Calculated properties

| Compound | Space group | Theory | Remark | Result |
|---|---|---|---|---|
| KYSSe | R3m | TASK | - | hole eff. mass (directional harmonic avg.) 0.657 m_e |
| rubidium potassium aluminum fluoride RbKAlF5 | Pmmm, No. 47 | SevenNet-0 (machine-learned potential) | without LO-TO splitting | top zone-centre optical mode 598 cm⁻¹ |
| hafnium indium selenide HfInSe2 | R-3m, No. 166 | SevenNet-l3i5 (machine-learned potential) | - | formation enthalpy -0.9 eV per atom |
| CsKF2 | R-3m | PET-MAD-S 1.6 (machine-learned potential) | - | formation enthalpy -2.9 eV per atom |